GGA-PBE predicts that Co2NiSi6 (P-3m1) has a near-Fermi-level density of states (DOS, window half-width ≈ 0.4 eV) of 0.243 states/eV per atom.
DFT-LDA gives ZrTiNi8As4 (Cmmm) a near-Fermi-level density of states (DOS, window half-width ≈ 0.4 eV) of 0.758 states/eV per atom.